DFT results

Q: What does HSEsol give for C2HgN2 (I-42d) (at 0.5 GPa)?
A: The calculated lowest direct bandgap is 6.185 eV.

Task: estimate the PBEsol result for MgHgTe2 (P3m1) (on the lattice of CdHgTe2).
Answer: calculated lowest direct bandgap 0.249 eV

Task: estimate the r2SCAN result for ZrAuGa (F-43m) (+1.5% uniaxial strain along [001]).
Answer: volume 20.6 A^3/atom

Q: What does WC give for tetragonal CdPtSc (I4mm)?
A: The electronic density of states near the Fermi level (within about 0.2 eV) is 0.326 states/eV per atom and the average Fermi velocity is 5.419 10⁵ m/s.

Q: What does PET-OMat-S (machine-learned potential) give for HfAuNiZn (F-43m)?
A: The bulk modulus is 146 GPa.

Q: What does HSE06 give for Ta3Zr3CN2 (P3m1)?
A: The electronic density of states near the Fermi level (within about 0.2 eV) is 0.297 states/eV per atom.

Task: estimate the rVV10 result for monoclinic InGeS₃ (C2/m) (-3% biaxial strain in (001), no Poisson relaxation).
Answer: strain energy E_s 15.24 meV/atom and half-trace of the in-plane stress tensor (compression negative) -3.731 GPa

Q: What does PBEsol+DMFT give for hexagonal GaTiB (P-6m2)?
A: The largest lasting magnetic moment of any d shell in the paramagnetic regime is 0.058 μ_B, the largest instantaneous d-electron local moment is 1.606 μ_B and the quasiparticle mass renormalisation is 1.137.

Task: estimate the r2SCAN result for orthorhombic BiCo₂Mn (Immm).
Answer: unit-cell parameter a 4.329 Å, lattice parameter b 4.334 Å, unit cell dimension c 6.125 Å, density 11.04 g/cc, mean nearest-neighbour distance 2.651 Å and average bond length from Co to its 8 closest atoms 2.652 Å

Task: estimate the r2SCAN result for monoclinic GaCdAgSe₃ (Cm) (lattice parameters set to AgCdInSe₃ values).
Answer: calculated lowest direct bandgap 0.166 eV

Q: What does r2SCAN+rVV10 give for tetragonal Al₂ZnW (I-4m2) (+2% biaxial strain in (001), no Poisson relaxation)?
A: The electronic density of states near the Fermi level (within about 0.2 eV) is 0.127 states/eV per atom, the strain energy E_s is 14.25 meV/atom and the half-trace of the in-plane stress tensor (compression negative) is 7.556 GPa.

Task: estimate the r2SCAN+D3(BJ) result for tetragonal SrBaNa₂P₂ (P-4m2).
Answer: formation energy -0.96 eV per atom